Calculated properties

According to PBEsol, monoclinic Ge2SeS2 (Cc) has a static εr of 10.
According to PBEsol, CdHgZn2S4 (Amm2) (remark: doubtful) has a static εr of 12.